We ran r²SCAN+rVV10 on Y4AuPTe2 [P2/m] and found that its maximum ρλ over the transport axes is 30.7 ×10⁻¹⁶ Ω m².

When V3W3Al2 intermetallic [Pmm2] is calculated with r2SCAN meta-GGA, the maximum ρλ over the transport axes is 16.9 ×10⁻¹⁶ Ω m² and the charge-current spin polarization Pj is -28 %.

We ran r2SCAN meta-GGA on TaNb3V8 intermetallic [P3m1] and found that its maximum ρλ over the transport axes is 21.4 ×10⁻¹⁶ Ω m².

When Sc4ZrRh [C2/m] is calculated with r2SCAN meta-GGA, the maximum ρλ over the transport axes is 27.9 ×10⁻¹⁶ Ω m² and the charge-current spin polarization Pj is 11 %.

When Rh12Ir3Pt [P4/mmm] is calculated with r2SCAN meta-GGA, the maximum ρλ over the transport axes is 5.52 ×10⁻¹⁶ Ω m².

When Ba2Au3In5 [Ibam] is calculated with r2SCAN meta-GGA, the maximum ρλ over the transport axes is 28.1 ×10⁻¹⁶ Ω m².

We ran r2SCAN meta-GGA on Y2Ag2In intermetallic [P4/mbm] and found that its maximum ρλ over the transport axes is 20.1 ×10⁻¹⁶ Ω m².

When CuPd3Se6 [R3] is calculated with r2SCAN meta-GGA, the maximum ρλ over the transport axes is 28.7 ×10⁻¹⁶ Ω m².